Computed values

## underdense amorphous InGaZnO4 of density 4.75 g/cm³, O atom (bonded to 2 Ga and 1 Zn; 3.78 Å from the defect) at an O vacancy (charge 0; the missing O was bonded to 1 In, 1 Ga and 1 Zn; nearest metals Ga at 1.5 Å, In at 1.9 Å, Zn at 2.2 Å, Ga at 3.3 Å and Ga at 3.4 Å)
DFT (r2SCAN) results
remark: not checked against measurements; a learned potential made the glass; with the core hole its sign may differ
initial-state contribution to the O 1s binding energy shift from the average over O atoms in the defect-free film: 0.12 eV
initial-state O 1s core-level shift (CLS) from the same atom's binding energy in the pristine structure: -0.03 eV